According to HSE06-D3(BJ)//r2SCAN+rVV10, the etch step (*Si)3Si• + COF2(g) → (*Si)3SiF + COF(g) (the dangling bond taking F from COF2) on Si(111), with one H on each top Si atom (1.15 nm² cell) (remark: its k-points omit Γ, so the gap may be too wide) has a vacuum-referenced energy of the slab's lowest unoccupied state after reaction and desorption of any volatile product of -3.66 eV.

At the HSE06-D3(BJ)//r2SCAN+rVV10 level, the etch step (*O)2SiF(OH) + HF(g) → (*O)2SiF2 + H2O(g) (HF replacing OH) on α-quartz SiO2(0001) with 9.7 geminal silanols per nm² (1.44 nm² cell) shows a vacuum-referenced energy of the slab's lowest unoccupied state after reaction and desorption of any volatile product of -1.70 eV.